Calculated properties

* pristine (101) facet of anatase TiO₂, F atom (in F3Si; bonded to Si; one of 2 alike) of reacted SiF4 (split into F3Si (on O and Ti) and F (on Ti)), at a coverage of 0.86/nm²: PBEsol ΔSCF on r2SCAN+rVV10 geometries (remark: its lab check passed, but had no case like this; other products may be lower) F 1s BE (vs. E_vac of the adsorbate-free surface, one-point calibration to experiment) 692.43 eV
* fluorinated m-HfO₂(-111) at a coverage of 18.3 F atoms nm⁻², surface F atom (bonded to 2 Hf; 1.3 Å below the adsorbate-free surface's top heavy atom) beside intact adsorbed Si(OEt)4, at a coverage of 0.76/nm²: r2SCAN ΔSCF on r2SCAN+rVV10 geometries (remark: its lab check passed, but had no case like this; the surface is metastable, as it has a lower form; a bond of the surface opens) F 1s BE (vs. E_vac of the adsorbate-free surface, one-point calibration to experiment) 693.08 eV